DFT results

Calculations on Zr2TiSnS8 in C2/m (C2/m-type order, 33% pairs of dissimilar atoms) with PBEsol yield a calculated band gap E_g of 0.2 eV.
With GW (G0W0@LDA), we obtain for ordered Cs0.5Li1.5S in P-3m1 (-2% (0001) biaxial strain) a calculated band gap E_g of 4.4 eV.
Calculations on TaPd in P4/nmm with PET-OMAD-S (machine-learned potential) yield a volume per atom of 16 Å³ per atom.
With PBE, we obtain for Y2Sc2AlN5 in R3m a crystal density of 4.970 g/cm³, a mean nearest-neighbour (NN) spacing of 2.282 Å, a length of lattice vector a of 3.263 Å, a lattice constant c of 39.65 Å and an average Al-site bond length (6 nearest neighbors) of 2.192 Å.
With PBEsol, we obtain for W3Ni in Pm-3m (remark: doubtful) a polycrystalline transverse sound velocity of 2.267 km s⁻¹ and a Debye temperature from elastic wave velocities of 312.3 K.
Calculations on cubic CaTiO3 with vdW-DF yield a hole conductivity effective mass (directional harmonic mean) of 1.216 m0.
With GFN1-xTB (tight binding), we obtain for SnSi11 in P3m1 a C44 of 34.00 GPa, a Poisson's ratio (Voigt–Reuss–Hill average) of 0.290, a theoretical Vickers hardness (H_v, empirical model) of 5.870 GPa, an aggregate compressional wave velocity V_P of 7.093 km s⁻¹, a polycrystalline transverse sound velocity of 3.859 km s⁻¹ and a Debye temperature from elastic wave velocities of 452.9 K.
With r²SCAN, we obtain for Cu2Al3 in P-3m1 (+1.6% (0001) biaxial strain) a calculated band gap E_g of 0.0 eV.
With LDA, we obtain for HfTaGe2 in P4/mmm a Debye temperature from elastic wave velocities of 304.4 K.
Calculations on ordered In0.5Al0.5Sb in R3m with LDA yield a volume per atom of 31 Å³ per atom.
Calculations on PbBi2HfO6 in R3 with MACE-MPA-0+D3(BJ) (machine-learned potential) yield an enthalpy of formation of -2.0 eV atom⁻¹.
Calculations on ordered Ga0.5Al0.5N in P3m1 with PBE yield an ε_s of 10.
Calculations on Rb4SeS4 in P-43m ([110]–[001] shear strain: +4.5%) with HSE06@PBE yield a calculated band gap E_g of 1.9 eV.
Calculations on LuGaO3 in R3c with PBE yield a Hill shear modulus of 64.10 GPa, a Young's modulus (Voigt–Reuss–Hill average) of 166.6 GPa, a C11 of 281.6 GPa, a C12 of 143.9 GPa and a C13 of 75.82 GPa.
With PBEsol, we obtain for Hf2ZrSnO8 in C2/m a calculated band gap E_g of 2.4 eV.
With SevenNet-l3i5 (machine-learned potential), we obtain for EuAgO2 in R-3m an enthalpy of formation of -1.8 eV atom⁻¹.